## Ta3VO10 (Pm)
PBE results
mean atomic volume: 13.7 Å^3/atom

## LiSrHfBiO6 (F-43m)
PET-OMAD-S+D3(BJ) (machine-learned potential) results
wavenumber of the lowest-lying optical phonon at the Brillouin zone centre (negative if imaginary): -209.3 1/cm

## ordered HgSe0.5Te0.5 (P-4m2)
MACE-MPA-0+D3(BJ) (machine-learned potential) results
wavenumber of the lowest-lying optical phonon at the Brillouin zone centre (negative if imaginary): 15.25 1/cm

## Tl3AsS3 (R3m), -2% isotropic strain within the (11-20) plane
PBEsol results
wavenumber of the lowest-lying optical phonon at the Brillouin zone centre (negative if imaginary): 26.43 1/cm

## MnFe4Pt5 (P2/m)
r²SCAN+rVV10 results
remark: not the ground state
average DOS within approximately ±0.2 eV of the Fermi level: 0.578 states/eV per atom
degree of spin polarisation around EF: -46.52 %
highest spin magnetic moment among all atomic sites: 3.867 μB

## CsAsF6 (R-3)
r2SCAN results
average electron effective mass: 0.87 m₀

## Ag5InSn2 (Pmm2), under biaxial strain of +2.4% in the (010) plane, other dimensions fixed
PBE results
mean nearest-neighbour distance: 3.031 Å
shortest In–neighbor distance in the first coordination shell: 3.032 Å
longest center-to-vertex distance in the In coordination polyhedron: 3.361 Å

## Cs2BaPbCl6 (P4/mmm), at 2 GPa
MACE-MPA-0 (machine-learned potential) results
mean atomic volume: 37.9 Å^3/atom

## VNiCu (Imm2), +3% axial strain along [001] at fixed cross-section
vdW-DF-cx results
remark: doubtful: it includes the strain energy of another functional's geometry
energy difference ΔE with respect to the unstrained lattice: 8.933 meV/atom

## ordered Hf0.5Zr0.5O2 (P-4m2), +1.2% isotropic strain within the (001) plane
PBEsol results
energy difference ΔE with respect to the unstrained lattice: 5.376 meV/atom
mean in-plane stress (negative in compression): 6.839 GPa

## ordered Hf0.75Ti0.25S2 (P-4m2)
PBE results
formation energy from the elements: -1.21 eV/atom

## PbSi (P6_3mc)
PBE results
formation energy from the elements: 0.47 eV/atom